Computed values

According to PBEsol on r²SCAN geometries, K_Nb in niobium nitride (NbN) in P-6m2 (rich limits set by the pure elements or spontaneous vacancies, ignoring other compounds) (remark: not checked against measurements; a structure wasn't relaxed in its final electronic state) has a solution energy of K under Nb-rich conditions, relative to bulk K of 6.58 eV and a solution energy of K under N-rich conditions, relative to bulk K of 3.92 eV.
At the optB86b-vdW on r²SCAN geometries level, Osᵢ in tantalum hemicarbide (Ta₂C) in P-3m1 (remark: not checked against measurements; a lower, disordered structure isn't counted) shows a dissolution energy of Os, referenced to bulk Os of 6.95 eV.
According to r2SCAN, Ta_Ir in IrAl in Pm-3m (remark: not checked against measurements; the ideal crystal is unstable in this method) has a defect formation energy of dissolved Ta, chemical potentials fixed by bulk Ta and bulk Ir of 2.85 eV.
According to RPBE on r²SCAN geometries, Be on Nb's site in NbSi2 in P6222 (rich limits set by the pure elements or spontaneous vacancies, ignoring other compounds) (remark: not checked against measurements) has a solution energy of Be under Nb-rich conditions, relative to bulk Be of 3.59 eV and a solution energy of Be under Si-rich conditions, relative to bulk Be of 2.01 eV.
At the RPBE on r²SCAN geometries level, Pt_C in zirconium carbide (ZrC) in Fm-3m (remark: not checked against measurements) shows a Pt impurity formation energy, referenced to bulk Pt and diamond of 3.23 eV.
At the optB86b-vdW on r²SCAN geometries level, Na_Si in trimolybdenum silicide (Mo₃Si) in Pm-3n (rich limits set by the pure elements or spontaneous vacancies, ignoring other compounds) (remark: not checked against measurements) shows a solution energy of Na under Mo-rich conditions, relative to bulk Na of 3.36 eV and a solution energy of Na under Si-rich conditions, relative to bulk Na of 4.59 eV.
At the PBEsol on r²SCAN geometries level, Sb_Al in Ru₂Al₃ in I4/mmm (the lowest of the inequivalent sites) (remark: not checked against measurements) shows a defect formation energy of dissolved Sb, chemical potentials fixed by bulk Sb and bulk Al of 1.04 eV.
According to optB86b-vdW on r²SCAN geometries, Ge on Si's site in Ni3Si in Pm-3m (remark: not checked against measurements) has a defect formation energy of dissolved Ge, chemical potentials fixed by bulk Ge and bulk Si of 0.66 eV.
According to r2SCAN, Bi_Au in purple plague (AuAl₂) in Fm-3m (remark: not checked against measurements) has a defect formation energy of dissolved Bi, chemical potentials fixed by bulk Bi and bulk Au of 2.65 eV.
At the optB86b-vdW on r²SCAN geometries level, Ag_Ru in RuTi in Pm-3m (rich limits set by the pure elements or spontaneous vacancies, ignoring other compounds) (remark: not checked against measurements) shows a solution energy of Ag under Ru-rich conditions, relative to bulk Ag of 2.38 eV and a solution energy of Ag under Ti-rich conditions, relative to bulk Ag of 0.85 eV.
At the r2SCAN level, Cu_Rh in rhodium aluminide (RhAl) in Pm-3m (rich limits set by the pure elements or spontaneous vacancies, ignoring other compounds) (remark: not checked against measurements) shows a solution energy of Cu under Rh-rich conditions, relative to bulk Cu of 1.95 eV and a solution energy of Cu under Al-rich conditions, relative to bulk Cu of 0.17 eV.
At the PBEsol on r²SCAN geometries level, Re_Ni in nickel monoaluminide (NiAl) in Pm-3m (rich limits set by the pure elements or spontaneous vacancies, ignoring other compounds) (remark: not checked against measurements) shows a solution energy of Re under Ni-rich conditions, relative to bulk Re of 1.51 eV and a solution energy of Re under Al-rich conditions, relative to bulk Re of 0.39 eV.